Formula  Theory  Remark  Electron injection barrier [eV]
P0.7La0.3O2.2/GaN  r2SCAN with hybrid band edges  a learned potential made the glass; this method failed a lab check: barrier for electrons  4.26